polar o-phase (Pca21) ZrO2 (111) film with 6 layers of metal ions and vacuum on both sides, polar axis c, with 1 × (OH⁻ added on the positive face and H⁺ added on the negative face), doped with 1 Al for Zr and 1 interstitial H per 46 Å² cell, dopants in the outermost cation layer at the polarization's positive face; r2SCAN+rVV10 (remark: not checked against measurements); mean effective coordination number of Al: 4.9; mean bond length of Al: 1.852 Å; mean Bader charge of Al: 2.50 e; shortest distance from Al to H: 2.29 Å; mean change in the bond vectors far from the dopants: 0.00 Å
Pbcn-HfO2 containing 3.12 at.% Sc (cation basis) and 1.56 at.% H (anion basis), zero stress, one Hf31ScO63H special quasirandom structure (SQS); PBEsol (remark: not checked against measurements); shortest edge of the pseudocubic cell: 4.907 Å; middle edge of the pseudocubic cell: 5.198 Å; longest edge of the pseudocubic cell: 5.708 Å
Si–N bond-breaking step in the wet etching of SiCN (modeled by the Si(CH3)(NH2)2-NHSiH3 cluster) by aqueous HO2⁻ with retention of the etchant's O–O bond, associative pathway, 3 additional explicit waters, etchant concentration 1 mol/L; ωB97M-V/C-PCM//B3LYP-D4 (remark: this method missed its lab check; ωB97M-V's Si-N barriers are far below those from measured etch rates); Gibbs energy barrier at 25 °C (largest rise from the reactants or any minimum reached first): 72.3 kJ/mol; log10 of the Eyring rate per bond in s⁻¹ (25 °C, 1 mol/L of etchant): 0.1
the reaction Ni(CH2CHCH2)(Cp)* + H* → Ni(Cp)* + CH3CHCH2* on Si-terminated NiSi2(111) precovered with 5.2 H per nm², 1.15 nm² cell; harmonic transition-state theory on rev-vdW-DF2 (remark: this method missed its lab check on clean surfaces' barriers; the barrier may be too high, as the path starts above the reactants' lowest state; a lower path, on which other bonds change too, may exist; the path may rise further; only an estimate, as no saddle converged; may be too fast, as any rise to the separated fragments isn't counted); log10 of the forward rate constant in s⁻¹ (200 °C, per site at unit coverages): -5.5; log10 of the forward rate constant in s⁻¹ (300 °C, per site at unit coverages): -2.2; log10 of the forward rate constant in s⁻¹ (400 °C, per site at unit coverages): 0.1
Ta2C [#164], Na_Ta defect, chemical potentials bounded by the elemental phases or spontaneous vacancy formation, competing compounds not considered; optB86b-vdW on r2SCAN geometries (remark: not checked against measurements); solution energy (Ta-rich, Na from bulk Na): 4.60 eV; solution energy (C-rich, Na from bulk Na): 3.60 eV
charge-compensated La/Sc co-doped polar orthorhombic ZrO2 (Pca2_1) with La on 6.25% and Sc on 6.25% of cation sites and vacancies on 3.12% of O sites, zero stress, one Zr28La2Sc2O62 special quasirandom structure (SQS); r²SCAN (remark: not checked against measurements; a more distorted form of the stress-free polar phase is lower); Hill bulk modulus: 191 GPa; Hill shear modulus: 87 GPa
amorphous indium-zinc oxide (5:1 In:Zn), In atom (bonded to 6 O; 3.73 Å from the defect) at an O vacancy holding two H (charge +2; as one H on metal and a hydroxyl; the missing O was bonded to 2 In and 1 Zn; nearest metals Zn at 1.8 Å, In at 2.2 Å, In at 2.5 Å, In at 3.4 Å and In at 3.4 Å); LAK on r2SCAN geometries (remark: such values missed their lab check, which had only other elements; a learned potential made the glass; the sign means little, as η is near 1); quadrupole coupling C_Q of ¹¹⁵In: 168 MHz
N dangling bond (backed by two Si) with added F near the interface of nitrided SiO2 on Si0.75Ge0.25(110) strained to Si, 0.2 angstroms inside the Si0.75Ge0.25 from interface 2; HISS (remark: one site in one model; shallow levels aren't counted; a lower structure may be missing); stable charge across the gap of Si0.75Ge0.25: 0.00 e
single O adatom on unpassivated W-terminated WC(0001); transition-state theory on rev-vdW-DF2 with r2SCAN+rVV10's prefactor (remark: the same calculation in r2SCAN+rVV10 missed its lab check on barriers); rate per path of hopping in the easiest direction (25 °C): 0.00011 s⁻¹; rate per path of hopping in the easiest direction (100 °C): 0.29 s⁻¹; rate per path of hopping in the easiest direction (250 °C): 2300 s⁻¹; rate per path of hopping in the easiest direction (400 °C): 340000 s⁻¹
elementary step CH3CH2OH* ⟶ CH3CHOH* + H* on a Rh(111) surface precovered with hexafluoroacetylacetonate at 1.3 nm⁻², 1.57 nm² cell, hfac: hexafluoroacetylacetonate; r2SCAN+rVV10//rev-vdW-DF2 (remark: not checked against measurements; the slab's lower magnetic state isn't used); reaction energy (each species adsorbed separately): -0.02 eV
α-cristobalite SiO2(101) with 4.9 single silanols per nm², band of the O-H stretch of weakly hydrogen-bonded OH bonded to Si (the lower in wavenumber of 2 such; 2 modes per cell) at the reacting site before the step O-H* + SiMe3(NC4H8) → O-SiMe2(NC4H8)* + CH4, 1.6 nm² cell; r2SCAN+rVV10; mean length of the stretching bonds: 0.968 Å; Cartesian force constant between the bond's two atoms (along the bond): 47.1 eV/Å²; hydrogen-bond length from H to O: 2.30 Å
gaseous Mn(OH)(Me-amd), name: (N,N'-dimethylacetamidinato)(hydroxo)manganese; ωB97X-D3(BJ); Mn-O distance: 1.858 Å; shortest Mn-N distance (center to ligand): 2.097 Å; longest Mn-N distance (center to ligand): 2.112 Å; N-Mn-N angle: 64 degrees; smallest N-Mn-O angle: 142 degrees; largest N-Mn-O angle: 154 degrees